Within optB88-vdW//rev-vdW-DF2, cyclo[C(C(CH₃)₂)CHCHC(CH₂)CHCH]* + O* → cyclo[C(C(CH₂)(CH₃))CHCHC(CH₂)CHCH]* + OH* on Ru(0001) (remark: the same calculation in rev-vdW-DF2 missed its lab check; the barrier may be too low, as DFT didn't follow the whole path) is found to have an activation energy Ea (reference: reactants adsorbed separately) of 1.30 eV. Within optB88-vdW//rev-vdW-DF2, the elementary step CHCHO* + O* → CHCO* + OH* on W(110) (remark: the same calculation in rev-vdW-DF2 missed its lab check) is found to have an activation energy Ea (reference: reactants adsorbed separately) of 2.15 eV.